melt-quenched amorphous Ge2As3Te5 / r2SCAN meta-GGA (remark: a learned potential made the glass) / static relative permittivity 20.6
melt-quenched amorphous B-Mg-O (cation ratio B:Mg = 70:30) / r2SCAN+rVV10 (remark: a learned potential made the glass) / mass density 2.367 g cm⁻³ / modulus of elasticity 72.0 GPa / average coordination number of the cations 3.74 / average nearest-neighbor bond length 1.649 Å / energy of formation ΔE_f -2.65 eV atom⁻¹
amorphous Sn71In21W8 oxide / r2SCAN meta-GGA (remark: a learned potential made the glass) / static relative permittivity 15.3
melt-quenched amorphous Al-Ti-Zr-O (cation ratio Al:Ti:Zr = 50:28:22) / r2SCAN with HSE06's shift (remark: a learned potential made the glass) / calculated E_g (Tauc) 4.45 eV / refractive index n at λ = 633 nm 2.023
amorphous Co81B19 / r2SCAN meta-GGA (remark: a learned potential made the glass) / mass density 8.410 g cm⁻³ / mean number of nearest neighbours 12.2 / average nearest-neighbor bond length 2.405 Å / energy of formation ΔE_f 0.0444 eV atom⁻¹
amorphous Si61Ta34Al5 oxide / HSE06 hybrid DFT (remark: a learned potential made the glass) / calculated band gap including tail states 4.97 eV
melt-quenched amorphous La-Hf-O (cation ratio La:Hf = 65:35) / r2SCAN with HSE06's shift (remark: a learned potential made the glass) / calculated E_g (Tauc) 5.26 eV / refractive index n at λ = 633 nm 2.060
melt-quenched amorphous Se-As-Sb (30 at.% As and 27 at.% Sb, balance Se) / r2SCAN with HSE06's shift (remark: a learned potential made the glass; this method failed a lab check: Tauc gap, between like materials) / calculated E_g (Tauc) 0.986 eV